Simulation summary

## ordered HgS0.6Te0.4 (Imm2)
Stillinger-Weber (force field) results
lowest zone-centre optic mode frequency (negative when imaginary): 35.66 1/cm